At the HSE06 level, B on Si's site next to interstitial Fe in diamond cubic Si in Fd-3m (charge 0, spin 3/2, about C3v symmetry, nucleus: Si with 1 B at 2.07 Å and 3 Si at 2.39 Å, 4.33 Å from the atom with the most spin) (remark: the isotropic part lacks core polarization) shows an isotropic HFCC of ²⁹Si of -15.3 MHz and a silicon-29 dipolar hyperfine coupling constant (A∥ − A_iso)/2 of -0.89 MHz.
According to PBEsol on HSE06 geometries, interstitial Ti in 4H-SiC in P63mc (4H polytype, charge +3, spin 1/2, about Cs symmetry, nucleus: Si with 4 C at 1.77 to 2.13 Å and 1 Ti at 2.23 Å, 2.23 Å from the atom with the most spin) (remark: a mean over unlike nuclei or directions; the isotropic part lacks core polarization) has an isotropic HFCC of ²⁹Si of -21.3 MHz and a silicon-29 dipolar hyperfine coupling constant (A∥ − A_iso)/2 of -4.65 MHz.
According to PBEsol on HSE06 geometries, Ga on Si's site next to interstitial H in α-quartz SiO2 in P3221 (charge -1, spin 1/2, about C1 symmetry, nucleus: Si with 4 O at 1.57 to 1.63 Å, 3.23 Å from the atom with the most spin) (remark: this charge is never the stable one; the isotropic part lacks core polarization) has an isotropic HFCC of ²⁹Si of -20.0 MHz and a silicon-29 dipolar hyperfine coupling constant (A∥ − A_iso)/2 of -1.45 MHz.
At the PBEsol on HSE06 geometries level, Al at the Si position (Al_Si) in β-Si3N4 (charge 0, spin 1/2, about Cs symmetry, nucleus: Si with 4 N at 1.69 to 1.76 Å, 3.45 Å from the atom with the most spin, mean of 2 alike) (remark: the isotropic part lacks core polarization) shows an isotropic HFCC of ²⁹Si of 4.11 MHz and a silicon-29 dipolar hyperfine coupling constant (A∥ − A_iso)/2 of -0.28 MHz.
According to HSE06, a vacancy of Si in zinc-blende SiGe in F-43m (an ordered alloy, charge -3, spin 1/2, about C2v symmetry, nucleus: Si with 4 Ge at 2.40 to 2.43 Å, 2.43 Å from the atom with the most spin, mean of 4 alike) (remark: the isotropic part lacks core polarization) has an isotropic HFCC of ²⁹Si of -3.68 MHz and a silicon-29 dipolar hyperfine coupling constant (A∥ − A_iso)/2 of -1.57 MHz.